crystal, symmetry, case, method, remark, result
the first transition state in the aqueous oxidation of the Si-Ge bond of SiH2(OH)-GeH3 (a cluster model of SiGe) by H2O2 with F⁻, -, "3 further explicit waters, etchant at 1 mol/L, its parts already together, multistep oxidation; at this point: Si-O forms and H transfer", ωB97M-V/SMD//B3LYP-D4, -, "WBI of the Si–Ge bond to the leaving group 0.91; IAO atomic charge at the Si centre 0.91 e; leaving Ge atom charge (IAO) 0.13 e; WBI(Si–O, forming) 0.29"
Si(110) covered by 1 ML H (one per top Si atom), -, "etch step (*Si)(*SiH)SiI2 + I(g) → (*SiH)SiI3 + *Si• (I• breaking the Si-Si back bond; once the site has reacted with 1 HI), 1.25 nm² cell", HSE06-D3(BJ)//r²SCAN+rVV10, not checked against measurements; without the halogen atom's spin-orbit coupling, "pre-reaction adsorption energy, negative for a bound state -0.62 eV; reaction energy from the separated reactants to the product -2.26 eV"
amorphous In-Zn oxide (In:Zn = 1:2), -, "84 O atoms, defect-free, quenched sample 5", HSE06 on r²SCAN geometries, such values missed their lab check; a learned potential made the glass, mean absolute ¹⁷O quadrupolar coupling constant C_Q over all sites 2.66 MHz; mean absolute ¹⁷O C_Q of the 9 OM3 sites (M = metal) 4.36 MHz; mean absolute ¹⁷O C_Q of the 73 OM4 sites (M = metal) 2.47 MHz
AlTa₂C, #194, "N at a vacancy trap on the Al sublattice, N next to 3 Al and 2 Ta, including the vacancy's formation, N taken from NH3 with release of H2, removed Al referred to the pure element", r2SCAN, not checked against measurements; a site further from the vacancy may bind it more, solution energy E_sol excluding zero-point energy 2.42 eV; solution energy E_sol including zero-point energy 2.01 eV